| compound | system | functional | smallest chlorine–hafnium–oxygen angle [°] | max. bond angle Cl-Hf-O [°] | angle O-Hf-O [°] |
|---|---|---|---|---|---|
| gaseous HfCl3(OAc) | name: (acetato)trichlorohafnium | ωB97X-D3(BJ) | 90 | 149 | 60 |